| crystal | space group | case | method | remark | result |
|---|---|---|---|---|---|
| surface reaction SiHF3_ads → SiHF2_ads + F_ads on CoSi2(110), Co/Si termination | - | - | r2SCAN+rVV10//rev-vdW-DF2 | the same calculation in rev-vdW-DF2 missed its lab check; it probably has a faster way to split | ETS − EIS, with the adsorbed reactant as initial state 0.90 eV; transition-state energy relative to the gas-phase reactant 0.61 eV |
| SiH3N(CH3)2* → N(CH3)2* + SiH3* step on Si-terminated C54 TiSi2(111) at a CH3CH(CH3)O pre-coverage of 4.4 nm⁻² | - | cell cross-section 1.36 nm^2 | RPBE//rev-vdW-DF2 | the layer has a lower arrangement that the search missed; the surface itself rearranges; counts from the reactant's rearranged layer; the top may be too high, as its layer is in a higher form than the reactant's; the search may have missed a lower arrangement of the layer | transition-state energy relative to the gas-phase reactant 4.28 eV |
| CCHCHC(C)C adsorbed on Ir(211) precovered with 3.7 O per nm² | - | 1.09 nm² cell | optB88-vdW//rev-vdW-DF2 | the same calculation in rev-vdW-DF2 missed its lab check on clean surfaces | ΔEf [CH4(g)/H2(g) reference] 8.14 eV; adsorption energy difference from the bare surface (positive if weaker) 1.54 eV |
| (Mg, Nb) co-doped SrZrO3 perovskite (1 Mg and 2 Nb on Zr sites per 8 f.u.) | - | most stable of the configurations tested, unstressed P-1 structure | PBEsol | not checked against measurements | lowest optical phonon frequency at q = 0 (40-atom cell, no non-analytic correction) 67 cm-1; highest optical phonon frequency at q = 0 (40-atom cell, no non-analytical correction) 796 cm-1 |
| amorphous GeSe network | - | reaction Ge-Se + HF → Ge-F + H-Se of one molecule with one Ge-Se bond, a 2.37 Å bond chosen as representative, in a 107° Ge–Se–Ge bridge, with 2 Se and 2 Ge on the attacked Ge and 2 Ge on the leaving Se | rev-vdW-DF2 on r2SCAN+rVV10 geometries | barely checked against measurements; a learned potential made the glass; other bonds change too; probably about 0.2 eV too low, to judge by coupled cluster on molecules | activation barrier ΔE‡ referenced to the molecule's most stable precursor state at the bond 0.79 eV |
| MgZnSe2 | P-4m2, #115 | gold atom occupying a magnesium lattice site (Au_{Mg}), chemically ordered alloy | HSE06 | - | Au–Se nearest-neighbour bond length for charge +1 2.52 Å; Au displacement from the ideal lattice site, charge state +1 0.03 Å; Au–Se nearest-neighbour bond length for charge -1 2.57 Å; Au displacement from the ideal lattice site, charge state -1 0.04 Å |
| 3C-carborundum | - | aluminum atom occupying a silicon lattice site neighboring a boron atom occupying a carbon lattice site (Al_{Si}–B_{C}), 3C polytype, charge -1, spin 1/2, about C3v symmetry, nucleus: Si with 3 C at 1.89 to 1.91 Å and 1 B at 1.91 Å, 1.91 Å from the atom with the most spin, mean of 3 alike | PBEsol on HSE06 geometries | - | integrated spin magnetization in the atom's Voronoi volume 0.019 electrons |
| baddeleyite-type hafnium dioxide | - | sulfur atom occupying an oxygen lattice site neighboring a tungsten atom occupying a hafnium lattice site (S_{O}–W_{Hf}), charge +1, spin 1/2, on the O site with 4 Hf at a mean 2.20 Å, about C1 symmetry, nucleus: Hf with 7 O at 2.05 to 2.24 Å, 3.42 Å from the atom with the most spin | PBEsol on HSE06 geometries | hardly checked against measurements for such a metal; the isotropic part lacks core polarization | Hf-177 isotropic HFCC 26.8 MHz; ¹⁷⁷Hf anisotropic hyperfine parameter b (A∥ = a + 2b) 1.01 MHz |
| otherwise adsorbate-free AlSb(110) surface | - | reaction C(CH3)3* → H* + CH2C(CH3)2(g) (β-hydride elimination; the group's β H atom goes to a surface Sb atom that is bonded to its site) at two bonded surface atoms (Al-C(CH3)3 and bare Sb), periodic surface cell, 1.61 nm² | rev-vdW-DF2//r2SCAN+rVV10 | not checked against measurements | reaction energy to the separated products 1.54 eV; pre-desorption reaction energy (to adsorbed products) 1.31 eV; energy cost of desorbing the gaseous product from the surface 0.23 eV |
| freestanding Hf0.5Zr0.5O2 membrane with (112) faces and 8 cation layers, derived from the tetragonal P42/nmc polymorph | - | Miller indices referred to a 3.6 × 3.6 × 5.2 Å cell, alternating Hf and Zr planes, 1 O replaced by NH per 37 Å² cell on each surface | HSE06 on r2SCAN+rVV10 geometries | this method missed its lab check; it may have no barrier to the lower form; sensitive to the arrangement of H; only metastable; the k-mesh can miss a band edge | mean bulk-based ionization potential (IP) of the top and bottom surfaces 7.21 eV |
| the reaction Mo((CH3)3CN)2(NH2)* → Mo((CH3)3CN)(NH2)* + (CH3)3CN* on Mo/N-terminated β-Mo2N(001) | - | - | harmonic transition-state theory on RPBE//rev-vdW-DF2 | the program warned about an electronic state; only an estimate, as no saddle converged | log10 of the rate constant of the forward reaction in s⁻¹ at 200 °C 4.6; log10 of the rate constant of the forward reaction in s⁻¹ at 300 °C 6.2; log10 of the rate constant of the forward reaction in s⁻¹ at 400 °C 7.3; base-10 logarithm of the per-site reverse rate constant in s⁻¹ at 300 °C and unit coverages 4.6 |
| IrAl | Pm-3m, #221 | vacancy-assisted silver migration, substitutional on the Al site, paired with V_Al | PBEsol on r2SCAN geometries | the same calculation in r2SCAN missed its lab check; may not be converged with the cell's size | Q at fixed vacancy concentration 2.88 eV |
| elementary step WCl6* → WCl5* + Cl* on the Si termination of tetragonal WSi2(112) at 4.8 nm⁻² I precoverage | - | cell cross-section 1.24 nm^2 | harmonic transition-state theory on r2SCAN+rVV10//rev-vdW-DF2 | the same calculation in rev-vdW-DF2 missed its lab check on clean surfaces' barriers; the layer rearranges into a higher form than its reference, and a lower one may exist; the saddle has no imaginary mode on a rigid slab; may be too fast, as any rise to the separated fragments isn't counted | log10 of the rate constant of the forward reaction in s⁻¹ at 200 °C 10.2; log10 of the rate constant of the forward reaction in s⁻¹ at 300 °C 10.6; log10 of the rate constant of the forward reaction in s⁻¹ at 400 °C 10.9 |
| h-BN | P63/mmc | C on B's site next to C on N's site, at the measured lattice, charge -1, C2v symmetry | RPBE | - | C-C bond distance at the defect site 1.400 Å |
| reaction intermediate of ScBr3 + Ga(CH3)3 → Sc(CH3)Br2 + Ga(CH3)2Br (ligand exchange, gas phase) | - | in the singlet state, with the new bonds and those yet to be cleaved | PBE0-D3(BJ)//ωB97X-D3(BJ) | not checked against measurements | relative enthalpy at 298 K (vs. separated reactants) -125.5 kJ/mol |
| H2O2* dissociation to 2 OH* on Mo(110) | - | - | harmonic transition-state theory on rev-vdW-DF2 | this method missed its lab check on barriers; no saddle, as the path falls straight to the products; a reactant or product has no intact minimum | base-10 logarithm of the per-site reverse rate constant in s⁻¹ at 300 °C and unit coverages -32.1 |